CuFeF6 [P21/c, monoclinic] / r2SCAN+U / site magnetic moment (max.) 4.12 μB / μ_0M_s 0.89 T
MgCdTe2 [R3m, rhombohedral] / HSE / calculated E_g (direct) 2.22 eV
stannite Cu2ZnGeSe4 / r²SCAN / E_f -0.43 eV per atom
Fe2CrRuO6 [R3, rhombohedral] / r2SCAN+U / E_f -1.66 eV per atom
Ru2SiAs [P21/m, monoclinic] / r²SCAN / magnetic moment per atom 0.00 μ_B/atom
Lu2MgSe4 [Fd-3m] / DD-RSH-CAM with spin-orbit coupling / calculated band gap E_g 2.58 eV
Hf3Ti2Pt3C [Cmcm, orthorhombic] / r²SCAN / atomic volume 16.6 Å^3/atom
MoPO4 [Pnma, orthorhombic], transition: Néel / r2SCAN+U fit to orders / Néel temperature in the mean-field approximation from a fit to the energies of magnetic configurations 105 K / Weiss temperature θ from a fit to spin-configuration energies -109 K
post-aragonite SrCO3 / r2SCAN+rVV10 / magnetic moment per atom 0.00 μ_B/atom
NbIBr3 [C2, monoclinic] / r2SCAN+rVV10 / magnetic moment per atom 0.00 μ_B/atom
ZrIrBe [P-62m, hexagonal] / r²SCAN / mass per unit volume 10.41 g/cm3 / cohesive energy of the solid 6.19 eV per atom / D(E_F) 0.791 per eV per atom
MnNi6CuH [F-43m] / r²SCAN / magnetic moment per atom 0.76 μ_B/atom